According to r2SCAN (VASP, relaxed, force limit: 0.01), substitutional As on Si site 1 (3 Ge and 1 Si neighbors) in layer 3 of the a-Ti₀.₅₀(Si,Ge)0.50/Si₀.₅Ge₀.₅ interface (sample 7) has a segregation energy from the bulk of -0.566 eV, a shift of the electron barrier of -0.868 eV and a volume added by the dopant of 3.25 Å³.